DFT results

* monoclinic Fe2K2O3F2 (C2/m): PBE+U magnetization M 0.00 Bohr magnetons per atom
* cubic bismuth diselenide (Pa-3): PBE+D3(BJ) formation energy from the elements -0.10 eV/atom
* orthorhombic Al3TaLaSr3O12 (Amm2), +1.6% uniaxial strain along [100], other dimensions held: DFT-PBEsol average nearest-neighbor distance ⟨d_NN⟩ 2.049 Å, shortest bond length from O to its first coordination sphere 1.881 Å, distance from O to its farthest first-shell neighbor 1.972 Å
* rhombohedral AlCuOSe (R3m): DFT-PBE average volume per atom 15.8 Å³ per atom
* Al2NP (R3m), -1% uniaxial strain along [1-100]: DFT-PBEsol average volume per atom 14.9 Å³ per atom
* trigonal ordered Ge0.75Si0.25 (P-3m1), +1.6% uniaxial strain along [0001]: DFT-PBE (remark: without LO-TO splitting) maximum zone-center phonon frequency (no LO-TO splitting) 381 cm-1
* rhombohedral GaScO3 (R32): revPBE (remark: without LO-TO splitting) maximum zone-center phonon frequency (no LO-TO splitting) 617 cm-1
* orthorhombic SnZrPb2O6 (Amm2): TPSS (remark: doubtful: it includes the strain energy of another functional's geometry) energy difference ΔE with respect to the Pmm2 ordered configuration -8.787 meV/atom
* trigonal ordered InP0.5As0.5 (P3m1): DFT (LDA) bulk modulus B 62 GPa
* tetragonal yttrium niobate: DFT-PBE ρ_calc 5.378 g/cm³, average nearest-neighbor distance ⟨d_NN⟩ 1.960 Å, lattice parameter a 5.231 Å, lattice parameter c 11.10 Å, mean Y-site bond distance (CN = 8) 2.374 Å [experiment: density 5.7 g/cm³ (fergusonite, tetragonal, natural mineral), a = 5.16, c = 10.91 Å (scheelite)]
* monoclinic SnZrHf2O8 (Pm): SevenNet-l3i5 (machine-learned potential) polycrystalline shear modulus in the Voigt-Reuss-Hill approximation 59.12 GPa, Hill-averaged Young's modulus 155.5 GPa, Poisson's ratio from the Hill-averaged bulk and shear moduli 0.315, polycrystalline longitudinal sound velocity 5.240 km/s, polycrystalline transverse sound velocity 2.721 km/s, θ_D^el 395.5 K
* wurtzite MgO (P63mc): DFT (LDA) C13 97.87 GPa, C33 127.6 GPa, C44 62.48 GPa, Poisson's ratio from the Hill-averaged bulk and shear moduli 0.328, polycrystalline longitudinal sound velocity 8.023 km/s, polycrystalline transverse sound velocity 4.056 km/s [experiment: MgO (periclase, Fm-3m): transverse speed of sound 6.01 km/s; MgO (phase not stated): Poisson's ratio 0.18 (zero pressure); MgO (rock salt, Fm-3m): longitudinal speed of sound 9.709 km/s (293 K, Hill average of single-crystal constants, resonance)]
* BiPbGeTaO6 (F-43m): WC formation energy from the elements -1.50 eV/atom
* Li2Cu4BiAsO8 (P4mm), on the lattice of Li2Pd4BiAsO8: DFT-PBE (remark: doubtful) density of electronic states g(E) within roughly 0.4 eV on either side of the Fermi level 0.367 states/eV per atom
* NiAs-type MnSe (P63/mmc), +1% uniaxial strain along [1-100], other dimensions held: DFT-PBEsol maximum site-projected spin moment 3.937 μ_B
* orthorhombic ordered Ge0.75Si0.25O2 (Cmmm): DFT-PBEsol formation energy from the elements -2.03 eV/atom